First-principles data

aqueous cleavage of the Hf-O bond of Hf(OH)3-OAl(OH)2(H2O) (a cluster model of doped or mixed HfO2) by HF with H3O⁺, 1 M pre-complexed etchant, +3 explicit H2O, new metal-ligand bond forms first by r2SCAN-D4/SMD//B3LYP-D4 (remark: this method missed its lab check; the metal has fewer neighbors than in many solids, so may react far more easily than its film; the metal may hold too few waters; ωB97M-V's barriers on metals are below measured ones; forms with a further bridge, which can be much lower, were left out) → Gibbs free energy barrier at 25 °C (largest rise from the reactants or any preceding minimum) 41.8 kJ/mol, log10(k_Eyring/s⁻¹) per bond at 25 °C with 1 mol/L pre-associated etchant 5.5
the aqueous cleavage of the Si-O bond of Si(CH3)2(OH)-OSi(OH)3 (a cluster model of a low-k organosilicate) by acid hydrolysis with H3O⁺, 3 further explicit waters, etchant at 1 mol/L, associative path by PBE0-D3(BJ)/SMD//B3LYP-D4 (remark: this method missed its lab check; probably too high, as the hydronium must stay beside the bond) → Gibbs free energy barrier at 25 °C (largest rise from the reactants or any preceding minimum) 101.9 kJ/mol, log10(k_Eyring/s⁻¹) per bond at 25 °C with 1 mol/L etchant -5.1
Sn–O bond cleavage in Sn(OH)3-OSn(OH)3 (a cluster model of SnO2) by OH⁻ in aqueous solution, 1 further explicit water, etchant at 1 mol/L, hydrolysis by ωB97M-V/SMD//B3LYP-D4 (remark: this method missed its lab check; the metal has fewer neighbors than in many solids, so may react far more easily than its film; the metal may hold too few waters; with so few waters the separated reactants lie too high, so the etchant seems too reactive; ωB97M-V's barriers on metals are below measured ones; forms with a further bridge, which can be much lower, were left out) → Gibbs free energy barrier at 25 °C (largest rise from the reactants or any preceding minimum) 47.0 kJ/mol, log10(k_Eyring/s⁻¹) per bond at 25 °C with 1 mol/L etchant 4.6
Zn-O bond-breaking reaction between HF and Zn(OH)(H2O)2-OZn(OH)(H2O)2 in water (model cluster for oxides of In, Ga, Zn or Sn, including IGZO and ITO), pathway with the entering group first bound to the metal, at 1 M etchant with 3 more explicit waters by ωB97M-V/SMD//B3LYP-D4 (remark: this method missed its lab check; the metal has fewer neighbors than in many solids, so may react far more easily than its film; the metal may hold too few waters; ωB97M-V's barriers on metals are below measured ones; forms with a further bridge, which can be much lower, were left out) → Gibbs free energy barrier at 25 °C (largest rise from the reactants or any preceding minimum) 31.0 kJ/mol, log10(k_Eyring/s⁻¹) per bond at 25 °C with 1 mol/L etchant 7.4
aqueous cleavage of the Al-N bond of Al(OH)2(H2O)-NHAl(OH)2(H2O) (a cluster model of AlN) by H2O2 (keeping its O-O bond), pathway with the entering group first bound to the metal, at 1 M etchant with 3 more explicit waters by ωB97M-V/C-PCM//B3LYP-D4 (remark: this method missed its lab check; the metal has fewer neighbors than in many solids, so may react far more easily than its film; the metal may hold too few waters; ωB97M-V's barriers on metals are below measured ones; forms with a further bridge, which can be much lower, were left out) → Gibbs free energy barrier at 25 °C (largest rise from the reactants or any preceding minimum) 40.9 kJ/mol, log10(k_Eyring/s⁻¹) per bond at 25 °C with 1 mol/L etchant 5.6
aqueous oxidation of the Si-H bond of Si(SiH3)2F-H (a cluster model of silicon) by H2O2 with HF, 3 further explicit waters, etchant at 1 mol/L, its parts already together, an alternative to the lowest path found, multistep oxidation by PBE0-D3(BJ)/SMD//B3LYP-D4 (remark: this method missed its lab check) → Gibbs free energy barrier at 25 °C (largest rise from the reactants or any preceding minimum) 92.6 kJ/mol
B-O bond cleavage in [B(OH)3-OH]⁻ by HF in aqueous solution, dissociative mechanism, 3 additional explicit waters, etchant concentration 1 mol/L by PBE0-D3(BJ)/SMD//B3LYP-D4 (remark: this method missed its lab check) → Gibbs free energy barrier at 25 °C (largest rise from the reactants or any preceding minimum) 34.7 kJ/mol, log10(k_Eyring/s⁻¹) per bond at 25 °C with 1 mol/L etchant 6.7
the aqueous cleavage of the Si-O bond of Si(OH)3-OGa(OH)2(H2O) (a cluster model of a silicate of Ga) by OH⁻, 3 further explicit waters, etchant at 1 mol/L, associative path by ωB97M-V/SMD//B3LYP-D4 (remark: this method missed its lab check; the metal has fewer neighbors than in many solids, so may react far more easily than its film; the metal may hold too few waters; forms with a further bridge, which can be much lower, were left out) → Gibbs free energy barrier at 25 °C (largest rise from the reactants or any preceding minimum) 104.4 kJ/mol, log10(k_Eyring/s⁻¹) per bond at 25 °C with 1 mol/L etchant -5.5
aqueous cleavage of the In-O bond of In(OH)2(H2O)-OSn(OH)3 (a cluster model of an oxide of In, Ga, Zn or Sn, such as IGZO or ITO) by HCl, 1 M pre-complexed etchant, +3 explicit H2O, new metal-ligand bond forms first by r2SCAN-D4/SMD//B3LYP-D4 (remark: this method missed its lab check; the metal has fewer neighbors than in many solids, so may react far more easily than its film; the metal may hold too few waters; ωB97M-V's barriers on metals are below measured ones; forms with a further bridge, which can be much lower, were left out) → Gibbs free energy barrier at 25 °C (largest rise from the reactants or any preceding minimum) 39.1 kJ/mol, log10(k_Eyring/s⁻¹) per bond at 25 °C with 1 mol/L pre-associated etchant 6.0
aqueous Si-O scission with HF as the etching species (Si(OSiH3)2F-OSiH3 cluster for SiO2), 3 additional explicit water molecules, 1 M etchant, associative pathway, not the lowest path found by PBE0-D3(BJ)/SMD//B3LYP-D4 (remark: this method missed its lab check) → Gibbs free energy barrier at 25 °C (largest rise from the reactants or any preceding minimum) 53.2 kJ/mol
the aqueous cleavage of the Si-Si bond of SiH(SiH3)2-SiH3 (a cluster model of silicon) by water (helped by HF), 3 further explicit waters, etchant at 1 mol/L, direct path with no adduct by PBE0-D3(BJ)/SMD//B3LYP-D4 (remark: this method missed its lab check) → Gibbs free energy barrier at 25 °C (largest rise from the reactants or any preceding minimum) 151.3 kJ/mol, log10(k_Eyring/s⁻¹) per bond at 25 °C with 1 mol/L etchant -13.7
Si–N bond cleavage in Si(OH)3-NH2 (silicon nitride cluster model) via acid hydrolysis with aqueous H3O⁺, 3 additional explicit water molecules, 1 M etchant, associative pathway, not the lowest path found by DLPNO-CCSD(T)/CBS//B3LYP-D4 plus ωB97M-V/SMD solvation (remark: this method missed its lab check; ωB97M-V's Si-N barriers are far below those from measured etch rates) → Gibbs free energy barrier at 25 °C (largest rise from the reactants or any preceding minimum) 34.1 kJ/mol
reaction of the F⁻ anion with SiF3–OSi(OH)F2 (model compound for SiO2) that cleaves the Si–O linkage in water, 3 extra explicit H2O, [etchant] = 1 M, associative pathway by PBE0-D3(BJ)/SMD//B3LYP-D4 (remark: this method missed its lab check) → Gibbs free energy barrier at 25 °C (largest rise from the reactants or any preceding minimum) 48.3 kJ/mol, log10(k_Eyring/s⁻¹) per bond at 25 °C with 1 mol/L etchant 4.3
the aqueous cleavage of the Si-O bond of Si(OSiH3)F2-OSiH3 (a cluster model of SiO2) by water (helped by H3PO4), 3 further explicit waters, etchant at 1 mol/L, associative path by ωB97M-V/C-PCM//B3LYP-D4 (remark: this method missed its lab check) → Gibbs free energy barrier at 25 °C (largest rise from the reactants or any preceding minimum) 64.2 kJ/mol, log10(k_Eyring/s⁻¹) per bond at 25 °C with 1 mol/L etchant 1.5
Ge-H bond cleavage in Ge(SiH3)3-H (SiGe cluster model) by aqueous HF2⁻, 1 M etchant, +3 explicit H2O, direct reaction, no adduct formed by ωB97M-V/SMD//B3LYP-D4 (remark: this method missed its lab check; ωB97M-V's barriers for Ge and SiGe are far above those from measured etch rates) → Gibbs free energy barrier at 25 °C (largest rise from the reactants or any preceding minimum) 138.9 kJ/mol, log10(k_Eyring/s⁻¹) per bond at 25 °C with 1 mol/L etchant -11.5, per-bond log_10(k_TST/L mol⁻¹ s⁻¹) at 25 °C in the dilute limit -11.5
aqueous Si-O scission with NH3 as the etching species (Si(OH)3-OSi(OH)3 cluster for SiO2), 3 extra explicit H2O, [etchant] = 1 M, associative pathway by LC-ωPBE-D3(BJ)/SMD//B3LYP-D4 (remark: this method missed its lab check) → Gibbs free energy barrier at 25 °C (largest rise from the reactants or any preceding minimum) 100.0 kJ/mol, log10(k_Eyring/s⁻¹) per bond at 25 °C with 1 mol/L etchant -4.7